DFT results

With optB88-vdW, we obtain for NaLi2Rh3Te6 (space group R-3) (remark: doubtful: the gap is so narrow that the bands may be crossed or inverted) a calculated minimum vertical band gap of 0.439 eV.